Computed values

Task: estimate the PET-OMAD-S (machine-learned potential) result for the (10-10) surface of rhombohedral MgZrN2 in R-3m, no. 166 (4.7 Å film).
Answer: surface energy 2.63 J/m2

Task: estimate the PBE result for the (110) surface of tetragonal TiAuCu2 in P4/mmm, no. 123 (8.9 Å film) (remark: doubtful: it includes the strain energy of another functional's geometry).
Answer: surface energy 1.23 J/m2

Q: What does PET-OMat-S (machine-learned potential) give for the (0001) surface of β-tritin tetranitride in P63/m, no. 176 (6.9 Å film)?
A: The surface energy is 1.28 J/m2.

Task: estimate the PET-OMat-S (machine-learned potential) result for the (001) surface of rock-salt zinc monoxide in Fm-3m, no. 225 (12.8 Å film).
Answer: surface energy 0.56 J/m2